hybrid DFT (HSE06) run on diamond-cubic Ge (Fd-3m), P on Ge's site next to a vacancy of Ge, at the measured lattice, charge 0, spin 1/2, about Cs symmetry, nucleus: Ge with 3 Ge at 2.47 to 2.56 Å, 3.51 Å from the atom with the most spin, mean of 2 alike (remark: probably depends on the cell's size; sensitive to the k-mesh; the isotropic part lacks core polarization) finished: ⁷³Ge isotropic HF parameter a = -32.4 MHz, ⁷³Ge anisotropic hf coupling A_aniso (A∥ = A_iso + 2A_aniso) = -1.70 MHz
hybrid DFT (HSE06) run on rutile GeO₂, Tc-on-Ge substitution (Tc_Ge), charge 0, spin 3/2, about D2h symmetry, nucleus: Ge with 6 O at 1.88 to 1.90 Å, 3.45 Å from the atom with the most spin, mean of 4 alike (remark: the isotropic part lacks core polarization) finished: ⁷³Ge isotropic HF parameter a = -2.04 MHz, ⁷³Ge anisotropic hf coupling A_aniso (A∥ = A_iso + 2A_aniso) = -0.13 MHz